Computed values

amorphous Si3N4 with 4.3 NH2 and 4.3 NH per nm², reaction Mo(CO)6 → Mo(CO)5* + CO at a full inhibitor layer of hexafluoroacetylacetone (enol) (bound by Hhfac + NH2* → C5HO2F6* + NH3; 1.7 per nm²), less one molecule per cell,, 1.16 nm² cell, gas at 10 Pa | transition-state theory on r²SCAN+rVV10 (remark: not checked against measurements; its edge-sharing tetrahedra may be unusually reactive; one patch of a glass that a learned potential made; the slab has a lower form; with estimated vibrations) | log10(net TOF / s⁻¹) at 150 °C, without competing reactions: -11.5 | log10(net TOF / s⁻¹) at 250 °C, without competing reactions: -9.4 | log10(net TOF / s⁻¹) at 350 °C, without competing reactions: -7.9
reaction Al(CH3)(Cp)* → Al(CH3)* + (Cp)* on Al/Co-terminated CoAl(110) | harmonic transition-state theory on RPBE//rev-vdW-DF2 (remark: may include the slab's own magnetism) | log10 of the forward rate constant in s⁻¹ at 200 °C: 9.3 | log10 of the forward rate constant in s⁻¹ at 300 °C: 10.0 | log10 of the forward rate constant in s⁻¹ at 400 °C: 10.6 | lg(k_rev/s⁻¹) at 300 °C, site-normalised, unit coverages: 9.0
the gas-phase dissociative electron attachment e⁻ + CH4 → CH3 + H⁻ | ωB97M-V//ωB97X-D3(BJ) (remark: not checked against measurements) | 0 K thermochemical threshold energy: 3.69 eV
Kr + Sr system (two neutral atoms in free space), energies in the center-of-mass system, collision at zero impact parameter, lowest state found | scalar-relativistic MP2 (remark: not checked against measurements) | internuclear separation at closest approach for E = 1 eV: 2.643 Å | internuclear separation at closest approach for E = 3 eV: 2.274 Å | internuclear separation at closest approach for E = 10 eV: 1.900 Å | internuclear separation at closest approach for E = 30 eV: 1.559 Å | internuclear separation at closest approach for E = 300 eV: 0.891 Å | internuclear separation at closest approach for E = 1000 eV: 0.629 Å
bare RuAl (110) substrate, surface Ru atom (bonded to 6 Al and 4 Ru, and to O of the adsorbate; level with the adsorbate-free surface's top heavy atom; one of 2 alike) beside intact adsorbed OH, at a coverage of 1.00/nm² | r²SCAN ΔSCF on r²SCAN+rVV10 geometries (remark: its lab check passed, but had no case like this; its calibration, in a metal, may not carry over) | binding energy Eb of the ruthenium 3d5/2 level with respect to the Fermi energy after calibration to one experimental line: 278.65 eV
SiH on the silicon-terminated PtSi(011) surface, Miller index referred to axes b < a < c | rev-vdW-DF2 | net Bader charge of the adsorbate: 0.57 e | work function change upon adsorption at one adsorbate per 1.58 nm²: -0.12 eV | wavenumber of the stiffest harmonic adsorbate mode: 2068 cm-1
ferroelectric orthorhombic zirconia, substitutional Gd impurity at the Zr site (GdZr) | r²SCAN with HSE06 band edges + a polaron self-interaction correction (remark: a charge may not be stable; such peaks were too low in GaN; this method missed its lab check on levels) | luminescence band maximum for radiative capture of an electron by the defect with charge 0: 3.69 eV
low-density a-InGaZnO₄ model with ρ = 5.53 g·cm⁻³, O atom (bonded to 2 In and 2 Zn; 2.82 Å from the defect) at an O vacancy holding one H (charge +1; as H on metal; the missing O was bonded to 1 In, 1 Ga and 2 Zn; nearest metals Ga at 1.9 Å, Zn at 2.0 Å, In at 2.3 Å, Zn at 2.6 Å and Ga at 3.5 Å) | HSE06 on r²SCAN geometries (remark: such values missed their lab check; a learned potential made the glass) | nuclear quadrupole coupling constant C_Q of ¹⁷O: 2.37 MHz
a-HfO₂ with a surface OH coverage of 6.7 per nm², reaction C2H2N3* + H* → triazole at a full inhibitor layer of 1,2,4-triazole (bound by triazole + OH* → C2H2N3* + H2O; 4.2 per nm²), lateral cell area: 1.19 nm² | transition-state theory on r²SCAN+rVV10 (remark: this method missed its lab check on layers' densities and losses; one patch of a glass that a learned potential made; other bonds change too; the loss may only thin the layer) | log10(net TOF / s⁻¹) at 150 °C, without competing reactions: -3.7 | log10(net TOF / s⁻¹) at 250 °C, without competing reactions: 0.5 | log10(net TOF / s⁻¹) at 350 °C, without competing reactions: 3.4 | log10(net TOF / s⁻¹) at 450 °C, without competing reactions: 5.3
bare Cu(111) surface, RuO4 adsorbed, lateral cell area: 0.88 nm² | optB88-vdW//r²SCAN+rVV10 (remark: not checked against measurements) | molecular E_ads, negative for exothermic adsorption: -2.70 eV
CCHC(C)O/Mo(110) | rev-vdW-DF2 (remark: this method missed its lab check) | ΔE_form with CH₄, H₂O and H₂ gases as the energy reference: 3.60 eV
Si(100)-(2×1), with one H on each dimer atom, etch step (*Si)SiF3 + HF(g) → *SiH + SiF4(g) (HF breaking the last Si-Si back bond; once the site has reacted with 2 HF), 1.18 nm² cell | ωB97M-V//r²SCAN+rVV10 (remark: not checked against measurements) | ΔE_ads before reaction (negative if bound): -0.26 eV | energy of reaction between the separated reactants and the separated products: -1.46 eV | energy of reaction from the isolated reactants to the adsorbed products, without desorption: -1.76 eV | energy to desorb the gaseous product: 0.30 eV
a-SiO₂ with a surface OH coverage of 4.1 per nm², W(CO)6 adsorbed on a full inhibitor layer of (dimethylamino)trimethylsilane (bound by SiMe3(NMe2) + H* → SiC3H9* + C2H7N; 2.8 per nm²), less one molecule per cell,, lateral cell area: 1.45 nm² | rev-vdW-DF2//r²SCAN+rVV10 (remark: not checked against measurements; one patch of a glass that a learned potential made; the slab has a lower form) | molecular E_ads, negative for exothermic adsorption: -0.51 eV
InAs (F-43m) with Ge on 3.7% of the As sites (6.6×10²⁰ cm⁻³), periodic array of neutral dopants, at the undoped r2SCAN+rVV10 lattice, no spin-orbit coupling | LAK on r²SCAN geometries (remark: not checked against measurements) | EV − EF (undoped host with the same number of holes in jellium): 0.195 eV
amorphous Al2O3 with 7.2 OH per nm², reaction OH* + HCOOH → O2CH* + H2O, 1.11 nm² cell | rev-vdW-DF2//r²SCAN+rVV10 (remark: r2SCAN+rVV10 missed its lab check on barriers; includes a surface proton's move; one patch of a glass that a learned potential made; the slab has a lower form) | activation barrier from the adsorbed state: 0.16 eV
amorphous multicomponent oxide with In, Ga and Zn cations in a mole ratio of 1:2:1, In atom (bonded to 5 O at 2.05 to 2.26 Å), quenched sample no. 2, free of defects | r2SCAN (remark: such values missed their lab check, which had only other elements; a learned potential made the glass) | nuclear quadrupole interaction constant C_Q(¹¹⁵In): -268 MHz | EFG tensor asymmetry: 0.40